Calculated properties

Formula & Symmetry & Case & Method & Remark & Result & experiment \\
\hline
zinc-blende carborundum & - & Si antisite on the C site (SiC), most stable geometry for each charge state & DFT (r2SCAN) & not checked against measurements & relaxation volume in charge state 0 15.8 Å3; strain derivative of the formation energy in charge state 0 under tensile biaxial strain in the (001) plane -302 meV/%; ∂E$_{form}$/∂ε for [110] uniaxial loading with free lateral relaxation, tensile strain positive, charge 0 -160 meV/% & - \\
TiFCl + Cl channel of gas-phase TiFCl$_{2}$ dissociation & - & - & ωB97M-V//ωB97X-D3(BJ) & not checked against measurements & bond dissociation energy D_0 4.61 eV & - \\
amorphous 2:1:1 indium-gallium-zinc oxide & - & O atom (bonded to 2 In, 1 Ga and 1 Zn at 2.04 to 2.11 Å), quenched sample no. 3, free of defects & LAK on r2SCAN geometries & such values missed their lab check; a learned potential made the glass & ¹⁷O QCC (C_Q) 2.97 MHz & - \\
clean AlN(10$\bar{1}$0) surface & - & N atom (in C2H6N; bonded to 2 C, and to Al of the surface) of reacted SiH(NMe2)3 (split into C4H13N2Si (on Al and N) and C2H6N (on Al)), adsorbate coverage of 1.08 per nm² & PBEsol ΔSCF on r2SCAN+rVV10 geometries & not checked against measurements; other products may be lower & shift in nitrogen 1s binding energy from that of nitrogen bonded to 2 C and Si in tris(dimethylamino)silane vapour -1.23 eV & - \\
homogeneous gas reaction in which RhCl3 and AlI3 swap ligands to yield RhCl2I and AlClI2 & - & - & collision theory for hard spheres 5 Å across & not checked against measurements; no saddle was found, and the real rate may be far lower; needs a change of spin, so may be far slower; the pair may be trapped as a complex & log10 k (upper bound, k in cm³ molecule⁻¹ s⁻¹, singlet path, high-pressure limit, 100 °C) -9.7; log10 k (upper bound, k in cm³ molecule⁻¹ s⁻¹, singlet path, high-pressure limit, 200 °C) -9.7; log10 k (upper bound, k in cm³ molecule⁻¹ s⁻¹, singlet path, high-pressure limit, 300 °C) -9.6; log10 k (upper bound, k in cm³ molecule⁻¹ s⁻¹, singlet path, high-pressure limit, 400 °C) -9.6 & - \\
wurtzite polymorph of ZnO & - & (0001) thin film under +3% biaxial strain & DFT-LDA & the same calculation in HSE06 missed its lab check & computed energy gap 0.8 eV & - \\
amorphous In-Ga-Zn oxide (In:Ga:Zn = 2:1:2) & - & In atom (bonded to 6 O; 3.11 Å from the defect) at interstitial H (charge +1; as a hydroxyl; nearest metals Zn at 2.4 Å, Zn at 2.5 Å, In at 2.8 Å, Ga at 3.0 Å and In at 3.1 Å) & LAK on r2SCAN geometries & such values missed their lab check, which had only other elements; a learned potential made the glass & ¹¹⁵In nuclear quadrupole coupling constant (C_Q) 95 MHz & - \\
gaseous W(CF3)Cl5 & - & name: pentachloro(trifluoromethyl)tungsten & ωB97M-V without VV10//ωB97X-D3(BJ) & not checked against measurements & isotropic static electronic polarizability 20.8 Å3 & - \\
amorphous gallium zinc oxide with an atomic Ga:Zn ratio of 1:1 & - & O atom (bonded to 4 Zn; 3.29 Å from the defect) at an O vacancy holding one H (charge -1; as H on metal; the missing O was bonded to 2 Ga and 2 Zn; nearest metals Zn at 1.9 Å, Ga at 2.1 Å, Ga at 2.1 Å, Zn at 2.2 Å and Zn at 3.2 Å) & HSE06 on r2SCAN geometries & such values missed their lab check; a learned potential made the glass; metals trap two of the electrons, and in HSE06 such forms are almost never as stable as charge +1 & ¹⁷O QCC (C_Q) -1.56 MHz & - \\
bare Si$_{0.5}$Ge$_{0.5}$(100) slab whose surface dimers are buckled with p(2×2) periodicity & - & reaction BCl3 → BCl2* + Cl*, cell footprint 1.22 nm², gas pressure set to 10 Pa & transition-state theory on HSE06-D3(BJ)//r2SCAN+rVV10 & r2SCAN+rVV10 missed its lab check on sticking probabilities; no saddle was found; one random arrangement of the alloy & lg(r$_{f}$ / s⁻¹) per site, reverse reaction excluded, T = 250 °C 4.3 & - \\
aqueous conversion of [Hf(C2H5O2)(OH)3(H2O)] (distorted octahedral, singlet, ligand bound by 1 alcohol O and 1 alcohol OH, protonated at coordinated alcohol O) to [Hf(C2H6O2)(OH)4(H2O)] (octahedral, singlet, ligand bound by 1 alcohol OH, protonated at alcohol O and coordinated alcohol O) & - & balanced by liquid water; ligand, in any protonation state: ethylene glycol & LC-ωPBE-D3(BJ)/SMD//B3LYP-D4 with no outer waters & not checked against measurements & standard-state Gibbs free energy change (25 °C) 15.9 kJ/mol & - \\
an isolated pair of neutral Te and Tl atoms & - & lowest electronic state found, head-on collision, by centre-of-mass energy & scalar-relativistic r2SCAN & not checked against measurements; lacks spin-orbit coupling, which matters here & apsis of the collision at 1 eV 2.080 Å; apsis of the collision at 3 eV 1.988 Å; apsis of the collision at 10 eV 1.803 Å; apsis of the collision at 30 eV 1.573 Å; apsis of the collision at 100 eV 1.292 Å & - \\
gas-phase dissociation HfMeCl2⁺ → HfMeCl + Cl⁺ & - & - & ωB97M-V//ωB97X-D3(BJ) & not checked against measurements & ΔE$_{diss}$(0 K) 10.95 eV & - \\
NiSi(010) (clean surface, Pnma indexing, b = shortest axis) & - & surface Ni atom (bonded to 4 Si, and to N of the adsorbate; 0.1 Å above the adsorbate-free surface's top heavy atom) beside intact adsorbed N2O, adsorbate coverage of 0.89 per nm² & r2SCAN on r2SCAN+rVV10 geometries & the thin slab distorts; the surface is metastable, as it has a lower form; at best metastable, as a reacted form is lower; a bond of the surface opens & Q$_{Bader}$ of Ni (ground state) -0.30 e; Ni Bader charge (core-hole state, incl. hole charge) 0.05 e & - \\
amorphous 4:2:3 indium-gallium-zinc oxide & - & O atom (bonded to 2 In and 1 Zn; 2.75 Å from the defect) at an O vacancy (charge +2; the missing O was bonded to 1 Ga and 2 Zn; nearest metals Zn at 2.0 Å, Ga at 2.1 Å, Zn at 2.3 Å, In at 3.5 Å and Ga at 3.6 Å) & LAK on r2SCAN geometries & such values missed their lab check; a learned potential made the glass & ¹⁷O QCC (C_Q) 3.73 MHz & - \\
a-InGaZnO$_{4}$ at a low density of 5.24 g/cm³ & - & O atom (bonded to 1 Ga and 3 Zn; 2.87 Å from the defect) at an O vacancy holding one H (charge -1; as H on metal; the missing O was bonded to 1 In, 1 Ga and 1 Zn; nearest metals Ga at 1.8 Å, Zn at 2.1 Å, In at 2.3 Å, Zn at 2.9 Å and Zn at 3.2 Å) & DFT (r2SCAN) & not checked against measurements; a learned potential made the glass; it may ionize in a larger cell; metals trap two of the electrons, and in HSE06 such forms are almost never as stable as charge +1; without the cell's charged background, about 0.2 eV higher per unit of positive charge; with the core hole its sign may differ & O 1s binding energy shift in the initial-state approximation, relative to the O mean in the pristine film 0.81 eV; initial-state chemical shift of the O 1s XPS binding energy from the same atom's defect-free value 0.41 eV & - \\
rearranged form of bare monoclinic HfO2(001), after replacing 5.7 O per nm² by 2 F each & - & removal of one surface atom as HfF4(g), 1.05 nm² cell & HSE06//r2SCAN+rVV10 & not checked against measurements; an upper bound & lowest-energy removal cost among the sites examined, any ligands taken off the surface 3.66 eV & - \\
substitutional fluorine impurity (F_O) in amorphous In-Ga-Zn-O of composition In:Ga:Zn = 4:1:1 & - & O site with Ga–O = 2.07 Å and In–O = 2.18, 2.19, 2.20 Å before defect formation, E$_{F}$ = E$_{CBM}$, chemical potentials from ½F$_{2}$ and ½O$_{2}$ & DFT (r2SCAN) & a learned potential made the glass; not checked against measurements; one site in one model; in a larger cell the conduction band may take its electrons & formation energy of the defect in the -1 charge state 2.13 eV & - \\
gaseous MoO(acac)2 & - & name: bis(acetylacetonato)oxomolybdenum & PBE0-D3(BJ)//ωB97X-D3(BJ) & not checked against measurements & vertical IP 5.74 eV; first adiabatic ionization energy 5.34 eV; E(neutral) − E(anion) with both at the neutral equilibrium geometry 0.44 eV & - \\
perovskite-type SrTiO$_{3}$ & - & (111) film clamped to the lattice of SrMoO3, space group P1, pseudocubic axes a ≤ b ≤ c, single domain at 0 K and fixed strain & DFT-LDA & the same calculation in r2SCAN+rVV10 missed its lab check; functionals give different space groups; seems to include a switch that may be irreversible; the cell is polar, so this may be a frozen ferroelectric's response; omits the quantum motion that keeps real SrTiO3 non-polar & large-signal ε$_{r}$ (E ⊥ film plane, ±1 MV/cm) 318; polarisation response to a 1 MV/cm field normal to the film, in the less polarisable sense 23.53 μC cm⁻²; energy stored per unit volume at a through-thickness field of 1 MV/cm of the stiffer polarity 5.75 J/cm³ & - \\
Si(111) surface with each topmost Si atom bonded to one H atom & - & etch step (*Si)GeH2(OH) → *Si(OH) + GeH2(g) (GeH2 leaving), simulation cell of 1.15 nm² & HSE06-D3(BJ)//r2SCAN+rVV10 with a CCSD(T) cluster correction & r2SCAN+rVV10 missed its lab check on desorption & reaction energy for infinitely separated products 1.59 eV & - \\
hexagonal pentatitanium trisilicide & P6$_{3}$/mcm, No. 193 & (10$\bar{1}$0) surface plane, outer planes as cut: Ti2Si2/Ti2/Ti2/Si2 at depths of 0.0/1.6/2.2/2.5 Å & rev-vdW-DF2 & not checked against measurements & work function Φ 4.1 eV & Ti5Si3 (P63/mcm): work function = 3.71 eV \\
dipolar dissociation (DD) channel e⁻ + GaBr$_{3}$(C$_{2}$H$_{4}$) → Br⁻ + [GaBr$_{2}$(C$_{2}$H$_{4}$)]⁺ + e⁻ (gas phase) & - & - & PBE0-D3(BJ)//ωB97X-D3(BJ) & not checked against measurements & thermochemical threshold at 0 K 7.17 eV & - \\
Mo(110) slab with an adatom & - & reaction Mo(acac)2* → Mo(acac)2(g) at the added Mo atom (originally bonded to 4 Mo), surface area of 1.75 nm² per cell & RPBE//r2SCAN+rVV10 & not checked against measurements; a state may be metastable & ΔE$_{des}$ of the etch product 3.22 eV & - \\